Calculated properties

| Formula | Space group | System | Method | Remark | Ionization potential [eV] | experimental value |
|---|---|---|---|---|---|---|
| Cd4MgSe2Te3 (11-20) | R3m | film thickness 6.7 Å | HSE06 | - | 6.0 | - |
| Pb2CdSeTe2 | C2/m | (100) surface, 13.0 Å film | PBEsol | - | 4.6 | - |
| WTi2CaO8 (100) | C2/m | film thickness 7.0 Å | PBEsol | - | 7.2 | - |
| MgHgS2 | R-3m | (11-20) surface, 3.9 Å film | PBEsol | - | 6.2 | - |
| Al2GaSb3 (010) | Cc | film thickness 13.0 Å | HISS+SOC | - | 5.2 | - |
| Ga2Cs2As2O (110) | C2/m | film thickness 7.6 Å | HISS+SOC | - | 3.4 | - |
| trigonal ZrLi2F6 (11-20) | - | film thickness 5.0 Å | vdW-DF2 | - | 9.1 | - |
| monazite-type SrSeO4 (001) | - | film thickness 3.5 Å | HSE06 | - | 8.3 | - |
| Y3NdS6 (010) | P21/m | film thickness 3.9 Å | PBEsol | - | 5.3 | - |
| NaSnBr3 | - | Cl substituting for Br (next to 3 Na and 3 Sn) in a sheet, 1 in 12 | HSE06 | - | 6.9 | - |
| PtSSe | P-3m1 | sheet, 4-layer stack | optB88-vdW | - | 5.6 | - |
| Pt3VS2Se6 | - | sheet | WC | - | 5.0 | - |
| baddeleyite-type TiO2 (010) | - | film thickness 4.9 Å | LDA | - | 7.0 | TiO2 (anatase, I41/amd): ionisation energy = 7.3 eV (valence band maximum relative to vacuum) |
| In5P2AsSb2 (100) | Imm2 | film thickness 6.5 Å | HISS | - | 5.5 | - |
| Cu2Ba2O3 (100) | C2/m | film thickness 6.5 Å | HSE06 | - | 4.3 | - |
| HfP2O6F2 | P-3m1 | sheet, 1 ML | HSE06+D3 | - | 9.2 | - |
| AuAg3S2 (010) | Ibam | film thickness 19.0 Å | r²SCAN+D3(BJ)-ATM | - | 4.9 | - |
| SnPb4SSe4 (100) | I4/m | film thickness 9.5 Å | LDA | - | 4.8 | - |
| Bi2O2BrI | P4mm | sheet, 1 layer | rVV10 | doubtful | 6.5 | - |
| ScI3 | R-3 | sheet, 1 layer | HSE06+D3 | - | 6.9 | - |
| NiYb2BaO5 (100) | Immm | film thickness 5.5 Å | r²SCAN | doubtful: the cell isn't fully relaxed | 3.9 | - |
| BiScSr2O6 (11-20) | R-3 | film thickness 5.8 Å | HSE06 | - | 6.3 | - |
| ScLiK2Cl6 (100) | I4/m | film thickness 3.4 Å | HSE06 | - | 7.4 | - |
| rhombohedral NaN3 (10-10) | - | film thickness 7.4 Å | PBEsol | - | 4.0 | - |